Simulation summary

Formula, Case, Functional, Remark, Result
dissociation of an isolated LaFCl2 molecule into LaFCl and Cl⁻ upon capture of a free electron, -, ωB97M-V//ωB97X-D3(BJ), not checked against measurements, thermochemical threshold at 0 K 1.82 eV
amorphous Al2O3, "one H2 molecule, at one cell's bottleneck, in a ring of 5 Al and 5 O atoms, centred 1.83 Å from the nearest atom of the undisturbed glass, closest contact H to O 1.95 Å", PBE0-D3(BJ) on r2SCAN+rVV10 geometries, not checked against measurements; a learned potential made the glass, "permeation activation energy EP (maximum along the most favorable pathway through the glass, measured from the free gas) 1.75 eV; energy barrier for diffusion along the easiest path through the glass (highest point minus lowest-energy site) 1.64 eV"
α-cristobalite SiO2(101) with 4.9 Q3 silanols (single Si-OH) per nm², "reaction O-Zr(NMe2)3* → O-Zr(NMe2)(NMeCH2)* + HNMe2 (hydrogen transfer between ligands; following O-H* + Zr(NMe2)4 → O-Zr(NMe2)3* + HNMe2; the grafted Zr is bonded to one O and one OH of the surface), surface cell area 1.63 nm²", r2SCAN+rVV10, -, ZPE correction to the barrier -0.12 eV
the reaction CH3CCCCH2* → CH3CCCCH* + H* on Mo(110), -, RPBE//rev-vdW-DF2, -, activation energy from the adsorbed reactant 0.56 eV
P at the coincidence interface of Cu(111) with β-Si3N4(0001), "one solute atom per 0.50 nm², matched at 9:1 surface cells, rotated by 0°, Si3N4 strained by -0.3% and -0.3%", RPBE, "not checked against measurements; an idealized interface, with no sites tried inside the Si3N4", "minimum segregation energy over all sites, relative to a substitutional site in bulk Cu (negative if bound) -0.45 eV"
β-Si3N4(0001) functionalized with NH2 at 6.0/nm² and NH at 6.0/nm², "band of the symmetric N-H stretch of hydrogen-bonded NH2 bonded to Hf and Si (one mode per cell) at the reacting site after the step N-H* + Hf(OMe)4 → N-Hf(OMe)3* + MeOH, 1.5 nm² supercell", r2SCAN+rVV10, such values missed their lab check in r2SCAN+rVV10; the product may have lower forms, band position (harmonic approximation) 3401 cm^-1; harmonic frequency ω of the deuterated analog (D for H) 2462 cm^-1
gas-phase reaction HfI4 + Si(OH)2(OSiH3)2 → Hf(OSi(OH)(OSiH3)2)I3 + HI, second reactant: a molecular model of a geminal silanol; surface modeled: silica, ωB97X-D3(BJ), "another of the model's groups binds in the highest saddle, which may lie too low", "ΔS‡(298 K, 1 bar) relative to separated reactants on the singlet surface -221.4 J/(mol K); zero-point energy correction to the activation enthalpy from separated reactants (singlet pathway) -7.9 kJ/mol"
diamond cubic Si, "Se–vacancy pair (V_Si–Se_Si), charge -1, spin 1/2, about Cs symmetry, nucleus: Si with 4 Si at 2.36 to 2.40 Å, 4.12 Å from the atom with the most spin, mean of 2 alike", HSE06 hybrid DFT, sensitive to the k-mesh, net unpaired spin inside the atomic Voronoi polyhedron 0.035 electrons; local s-channel spin population (PAW-sphere projection) 0.004 electrons; p-orbital spin population in the atom's PAW sphere 0.011 electrons; integrated d spin density inside the atomic PAW sphere 0.001 electrons